Computed values

LaCaGe$_3$ (Cmcm, no. 63) | r2SCAN | density: 5.43 g/cc | decomposition energy ΔE$_d$ (compound minus competing phases): 28 meV per atom | cohesive energy: 4.27 eV atom⁻¹ | electronic density of states at the Fermi level N(E$_F$): 0.50 per eV per atom
NbAs2 (C2/m) | r2SCAN | density: 7.38 g/cc | decomposition energy ΔE$_d$ (compound minus competing phases): -80 meV per atom | cohesive energy: 4.67 eV atom⁻¹ | electronic density of states at the Fermi level N(E$_F$): 0.07 per eV per atom; vs experimental value: density = 7.41 g/cm³ (monoclinic)
In$_3$Lu (Pm-3m, no. 221) | PBE | density: 8.79 g/cc | decomposition energy ΔE$_d$ (compound minus competing phases): -45 meV per atom | cohesive energy: 3.10 eV atom⁻¹ | electronic density of states at the Fermi level N(E$_F$): 0.52 per eV per atom
GaMg$_2$SbO$_6$ (R3, no. 146) | r2SCAN+rVV10 | density: 5.42 g/cc | cohesive energy: 5.01 eV atom⁻¹
ThSiSe (Imm2, no. 44) | HSE06 | density: 8.00 g/cc; vs experimental value: ThSiSe (tetragonal, P4/nmm): density = 7.96 g/cm³ (directly measured density)
Rb4In2O3 (C2/m) | optB86b-vdW | density: 4.29 g/cc | decomposition energy ΔE$_d$ (compound minus competing phases): 0 meV per atom
Ir$_4$K$_3$As$_4$ (I-43m, no. 217) | r2SCAN+rVV10 | density: 8.76 g/cc | cohesive energy: 4.45 eV atom⁻¹ | electronic density of states at the Fermi level N(E$_F$): 0.335 per eV per atom
HgAl2Te4 (I-4) | r2SCAN+rVV10 | density: 5.65 g/cc | decomposition energy ΔE$_d$ (compound minus competing phases): -28 meV per atom | cohesive energy: 3.06 eV atom⁻¹; vs experimental value: density = 5.816 g/cm³ (chalcopyrite type, tetragonal, X-ray density)
CoYSb$_2$ (C2/c, no. 15), spin polarisation off | r2SCAN | density: 7.27 g/cc | cohesive energy: 3.95 eV atom⁻¹ | electronic density of states at the Fermi level N(E$_F$): 0.639 per eV per atom
cubic LaOF (F-43m, no. 216) | r2SCAN | density: 6.10 g/cc | cohesive energy: 6.65 eV atom⁻¹; vs experimental value: LaOF (CaF2 type, Fm-3m): density = 6 g/cm³ (X-ray density from lattice constants, X-ray diffraction)
Na$_3$PO$_4$ (R3c, no. 161) | r2SCAN | density: 2.79 g/cc | decomposition energy ΔE$_d$ (compound minus competing phases): 27 meV per atom | cohesive energy: 4.59 eV atom⁻¹; vs experimental value: Na3PO4 (P-421c): cohesive energy = 3550.7 kJ/mol (enthalpy of atomisation at 298.15 K)
BaNaH$_3$ (R-3c, no. 167) | r2SCAN | density: 3.43 g/cc | cohesive energy: 2.50 eV atom⁻¹
CuBa$_2$Si (Pmmn, no. 59) | r2SCAN | density: 4.94 g/cc | decomposition energy ΔE$_d$ (compound minus competing phases): 29 meV per atom | cohesive energy: 3.46 eV atom⁻¹ | electronic density of states at the Fermi level N(E$_F$): 0.51 per eV per atom
AgMg2InTe4 (Pmn21) | r2SCAN | density: 4.77 g/cc | decomposition energy ΔE$_d$ (compound minus competing phases): 11 meV per atom | cohesive energy: 2.93 eV atom⁻¹
Ir$_4$LiCsSi$_4$ (P4/mmm, no. 123) | PBE | density: 8.34 g/cc | decomposition energy ΔE$_d$ (compound minus competing phases): 15 meV per atom | cohesive energy: 5.57 eV atom⁻¹ | electronic density of states at the Fermi level N(E$_F$): 0.17 per eV per atom
rock-salt EuO | r2SCAN | density: 8.68 g/cc | decomposition energy ΔE$_d$ (compound minus competing phases): -105 meV per atom | cohesive energy: 5.54 eV atom⁻¹ | electronic density of states at the Fermi level N(E$_F$): 0.47 per eV per atom; vs experimental value: density = 8.21 g/cm³